collision-limit rate theory on ωB97M-V//ωB97X-D3(BJ) gives the gas-phase reaction TiH3Cl + H2 → TiH4 + HCl (remark: this method missed its lab check on rates; no saddle was found, and the real rate may be far lower) an upper bound on log10(reaction probability per collision) at 100 °C (high-pressure limit) of -27.7, an upper bound on log10(reaction probability per collision) at 200 °C (high-pressure limit) of -21.9, an upper bound on log10(reaction probability per collision) at 300 °C (high-pressure limit) of -18.1 and an upper bound on log10(reaction probability per collision) at 400 °C (high-pressure limit) of -15.5.
collision-limit rate theory on ωB97M-V//ωB97X-D3(BJ) predicts that the ligand-exchange pathway from SnCl2 + Ga(CH3)3 to Sn(CH3)Cl + Ga(CH3)2Cl in the gas phase (remark: not checked against measurements; no saddle was found, and the real rate may be far lower) has an upper bound on log10(reaction probability per collision) at 100 °C (high-pressure limit) of -0.5, an upper bound on log10(reaction probability per collision) at 200 °C (high-pressure limit) of -0.4, an upper bound on log10(reaction probability per collision) at 300 °C (high-pressure limit) of -0.3 and an upper bound on log10(reaction probability per collision) at 400 °C (high-pressure limit) of -0.3.
collision-limit rate theory on ωB97M-V//ωB97X-D3(BJ) gives the gas-phase protolysis NiH(tmeda)Cl + H2 → NiH2(tmeda) + HCl (tmeda: tetramethylethylenediamine) (remark: this method missed its lab check on rates; no saddle was found, and the real rate may be far lower; a ground state's spin is unsure; needs a change of spin, so may be far slower) a log10 of an upper bound on the reaction probability per collision (100 °C, triplet path, high-pressure limit) of -19.3, a log10 of an upper bound on the reaction probability per collision (200 °C, triplet path, high-pressure limit) of -15.3, a log10 of an upper bound on the reaction probability per collision (300 °C, triplet path, high-pressure limit) of -12.7 and a log10 of an upper bound on the reaction probability per collision (400 °C, triplet path, high-pressure limit) of -10.9.
collision-limit rate theory on ωB97M-V//ωB97X-D3(BJ) gives the gas-phase protolysis TiH2CpCl + H2 → TiH3Cp + HCl (remark: this method missed its lab check on rates; no saddle was found, and the real rate may be far lower) an upper bound on log10(reaction probability per collision) at 100 °C (high-pressure limit) of -26.8, an upper bound on log10(reaction probability per collision) at 200 °C (high-pressure limit) of -20.9, an upper bound on log10(reaction probability per collision) at 300 °C (high-pressure limit) of -17.1 and an upper bound on log10(reaction probability per collision) at 400 °C (high-pressure limit) of -14.4.
collision-limit rate theory on ωB97M-V//ωB97X-D3(BJ) predicts that the gas-phase reaction AlF3 + CH3CH2OH → Al(CH3CH2O)F2 + HF (remark: this method missed its lab check on rates; no saddle was found, and the real rate may be far lower; the pair may be trapped as a complex) has an upper bound on log10(reaction probability per collision) at 100 °C (high-pressure limit) of -5.7, an upper bound on log10(reaction probability per collision) at 200 °C (high-pressure limit) of -4.6, an upper bound on log10(reaction probability per collision) at 300 °C (high-pressure limit) of -3.8 and an upper bound on log10(reaction probability per collision) at 400 °C (high-pressure limit) of -3.3.
collision-limit rate theory on ωB97M-V//ωB97X-D3(BJ) predicts that the ligand-exchange pathway from ZrCl4 + Ga(CH3)3 to Zr(CH3)Cl3 + Ga(CH3)2Cl in the gas phase (remark: not checked against measurements; no saddle was found, and the real rate may be far lower) has an upper bound on log10(reaction probability per collision) at 100 °C (high-pressure limit) of -3.6, an upper bound on log10(reaction probability per collision) at 200 °C (high-pressure limit) of -2.6, an upper bound on log10(reaction probability per collision) at 300 °C (high-pressure limit) of -1.9 and an upper bound on log10(reaction probability per collision) at 400 °C (high-pressure limit) of -1.4.
collision-limit rate theory on ωB97M-V//ωB97X-D3(BJ) gives the gas-phase protolysis Sc(CH3O)Cl2 + CH3OH → Sc(CH3O)2Cl + HCl (remark: this method missed its lab check on rates; no saddle was found, and the real rate may be far lower; the pair may be trapped as a complex) an upper bound on log10(reaction probability per collision) at 100 °C (high-pressure limit) of -4.6, an upper bound on log10(reaction probability per collision) at 200 °C (high-pressure limit) of -3.8, an upper bound on log10(reaction probability per collision) at 300 °C (high-pressure limit) of -3.3 and an upper bound on log10(reaction probability per collision) at 400 °C (high-pressure limit) of -2.9.